Computed values

crystal; symmetry; case; theory; total magnetic moment per atom [μB/atom]
CaIrPtO6; P312; -; HSE06; 0.33
SrCuCrAs2; F222; -; PBEsol; 0.59
TbNaO₂; #141; (001)-plane biaxial strain: +0.5%; LDA (VWN); 1.50
Co₂BaF₆; #162; [112̄0] axis strained uniaxially by +0.8%; AM05+U; 0.67